{"formula": "4H-SiC (P63mc) doped with cadmium to 1.3×10²¹ cm⁻³ (2.78% of the silicon sites)", "case": "periodic supercell, dopant charge state q = 0, h site next to 4 C, undoped r2SCAN cell parameters, site point group 3m, SOC not included", "xc": "HSE06 on r2SCAN geometries", "remark": "not checked against measurements; another form is close in energy, and other methods may prefer it; the valence band edge is ill-defined", "calculated lowest minority-spin in-gap impurity band centre, E − E_VBM [eV]": 0.27, "calculated lower edge of the lowest minority-spin in-gap impurity band relative to the VBM [eV]": 0.14, "calculated top of the lowest minority-spin impurity band in the gap above the valence band edge [eV]": 0.64, "fractional occupancy of the lowest in-gap impurity band in the minority spin channel [%]": 99, "fraction on Cd of the lowest minority-spin impurity band in the gap [%]": 21, "contribution of the neighbors of Cd to the lowest minority-spin impurity band in the gap [%]": 40}
{"formula": "gallium nitride", "sg": "P6₃mc, #186", "case": "substitutional Ni on the Ga site at a pure-edge threading dislocation (b = a), Burgers vector 1/3⟨11-20⟩, line along [0001], glide plane (1-100), core structure: 8 ring, one defect per 10.4 Å of line", "xc": "HSE06 on r2SCAN geometries", "remark": "the same calculation in r2SCAN missed its lab check in Si; the clean core has a lower form, which was corrected for", "binding energy to the dislocation (positive = attractive) for a mid-gap Fermi level, charge state -1 at the core and 0 in the bulk [eV]": 1.00, "binding energy to the dislocation in charge state 0 (positive = attractive) [eV]": 0.90, "binding energy to the dislocation in charge state -1 (positive = attractive) [eV]": 1.06}
{"formula": "Mo on the Ni site at the Σ3 (111)[1-10] symmetric tilt grain boundary of CsCl-type NiAl", "case": "GB solute coverage = 1.76 atoms nm⁻²", "xc": "PBEsol + Landauer transport", "remark": "the same calculation in r2SCAN missed its lab check on pure metals' clean boundaries; may not be converged", "additional specific resistance due to the solute [fΩ m²]": 0.31, "area-normalized resistance [fΩ m²]": 0.989, "average electron reflection coefficient [%]": 51.7, "conductance per area from the Landauer formula [×10¹⁵ S/m²]": 0.5227}
{"formula": "first transition state in the aqueous cleavage of the Si-H bond of Si-H at a corner of a ten-atom cage cut from silicon and capped with H, as on a (111) face (a cluster model of silicon) by NH2O⁻", "case": "3 further explicit waters, etchant at 1 mol/L, associative path; at this point: Si-O forms", "xc": "ωB97M-V/SMD//B3LYP-D4", "Si–H(leaving group) Wiberg bond index": 0.93, "intrinsic atomic orbital partial charge on the central silicon atom [e]": 0.15, "leaving H atom charge (IAO) [e]": -0.10, "Si-O WBO (bond being formed)": 0.11}